DFT results

Sr2CaRhS6 [P2_1/c, monoclinic] by r2SCAN -> mass density 3.759 g/cc, ⟨d_NN⟩ 2.520 angstrom, lattice parameter a 5.842 angstrom, b 7.202 angstrom, unit-cell parameter c 12.06 angstrom, β (conventional cell) 117.3 °
CoNi3Ge2Si2 [Amm2, orthorhombic] by r2SCAN -> lattice parameter a 3.219 angstrom, b 6.319 angstrom, unit-cell parameter c 9.457 angstrom, mass density 7.537 g/cc, ⟨d_NN⟩ 2.342 angstrom
Pb7SnTe8 [Fm-3m, cubic] by PBEsol -> arithmetic mean of the Voigt and Reuss shear moduli 27.75 GPa, modulus of elasticity (Hill average) 69.10 GPa, elastic constant C11 127.5 GPa, elastic constant C12 4.01 GPa, elastic constant C44 15.16 GPa, ν_H 0.245
GeCu2O4 [C2/c], -1.5% biaxial strain in the (110) plane by MACE-MPA-0 (machine-learned potential) (remark: doubtful: it relaxed to a cell whose proportions differ from the given one's by over 8%) -> strain energy E_s 1.875 meV per atom, mean in-plane normal stress in the tension-positive convention -1.641 GPa
Hf3VN [Pm-3m, cubic], on the lattice of Hf3TaN by HSE06 -> magnetic moment per atom 0.39 Bohr magnetons per atom
CsNbCl6 [F-43m, cubic] by r2SCAN (remark: doubtful) -> hole effective mass m_h* harmonically averaged over directions 2.377 m0
Co2Pt [Cmcm], spins 90° spiral by PBEsol -> magnetic moment per atom 0.00 Bohr magnetons per atom
Hf3TiS4Se4 [P-3m1, trigonal], +1.5% biaxial strain in the (0001) plane by r2SCAN+D3(BJ) -> strain energy E_s 4.631 meV per atom, mean in-plane normal stress in the tension-positive convention 2.289 GPa
Nb4CrCN4 [I4mm, tetragonal] by SevenNet-l3i5 (machine-learned potential) (remark: without LO-TO splitting) -> highest-frequency Γ mode without LO–TO splitting 656 cm-1
Pb2IrBiO6 [R-3, rhombohedral] by r2SCAN -> N(E) within ~0.2 eV of E_F 0.515 states/eV per atom, arithmetic mean of the Voigt and Reuss shear moduli 44.98 GPa, modulus of elasticity (Hill average) 119.8 GPa, ν_H 0.332, longitudinal wave velocity of the polycrystalline aggregate 4.133 km/s, transverse acoustic velocity v_T in polycrystalline form 2.074 km/s
Hf2MoGa2 [P4/mbm] by r2SCAN -> formation energy per atom -0.47 eV/atom
CdPtF6 [P-31c, trigonal] by HISS -> computed bandgap energy 5.58 eV